Cu4Te2SeS (space group I-42m) / DFT-r2SCAN / electric field gradient V_zz at Se 7.50 ×10²¹ V/m² / selenium electric field gradient (EFG) asymmetry parameter 0.00 / electric field gradient V_zz at S 2.05 ×10²¹ V/m² / sulfur electric field gradient (EFG) asymmetry parameter 0.00 / S NQCC (absolute value) 3.44 MHz / S NQR frequency ν_NQR (highest line) 1.72 MHz